Computed values

| Formula | Symmetry | Case | Method | Remark | Result |
|---|---|---|---|---|---|
| MnNi2Al4 | R-3m | neutral Ni vacancy, 28-atom cell, from the pure elements | DFT-HSE06 | doubtful: it includes the strain energy of another functional's geometry | formation energy E_f 2.66 eV |
| HfPtAl | P-62m | - | DFT-HSE06 | doubtful: it includes the strain energy of another functional's geometry | ΔHf -1.18 eV atom⁻¹ |
| Pb4 Sn1 Te5 | I4/mmm | (100)-oriented surface, 4.5 Å film | DFT (LDA) | doubtful: it includes the strain energy of another functional's geometry | E_surf 0.31 J m-2 |
| ZrCoPt2 | - | (100) film, about 8 Å thick ({110} on the underlying tetragonal axes), with Fe for the outermost Co | DFT-HSE06 | - | magnetic moment 0.51 μB/atom |
| In5 N1 P4 | R3m | - | PET-MAD-S 1.6+D3(BJ) (machine-learned potential) | without LO-TO splitting | top zone-centre optical mode 530 cm-1 |
| Ge1 Mg1 Pb2 S1 Se3 | Pmm2 | - | DFT-PBEsol | - | atomic volume 24.2 Å³ per atom |
| Cl4 Sr1 | P-1 | - | DFT-r2SCAN | doubtful | lattice constant b 7.848 Å |
| Cu1 P1 Sr1 | P-6m2 | neutral He interstitial defect, 24-atom cell, from the pure elements | DFT-HSE06 | doubtful: it includes the strain energy of another functional's geometry | formation energy E_f 0.98 eV |
| Ge2 Si1 | P1 | P substituting for Ge (site 2 of 8), 1 in 16 | DFT (LDA) | doubtful: it includes the strain energy of another functional's geometry | energy of substitution 0.21 eV |
| ordered Mg0.2Cd0.2Hg0.6O | Cm | - | MACE-MPA-0 (machine-learned potential) | doubtful: the cell and its end members may not have kept one structure | energy of mixing ΔE_mix (reference states: MgCd4O5 and MgHg4O5, both in space group I4/m) 12.51 meV atom⁻¹ |
| Cd1 Mg2 N2 | I4/mmm | - | vdW-DF3-opt1 | - | density of states N(E) averaged over approximately EF ± 0.2 eV 0.212 states/eV per atom |
| Ti2Sn | P63/mmc | W substituting for Sn, 1 in 12 | DFT-r2SCAN | - | lattice parameter along the a axis 4.692 Å; unit-cell edge length c 5.667 Å; average nearest-neighbor distance at the 11-coordinate dopant site 2.890 Å; volume change per atom -0.764 % |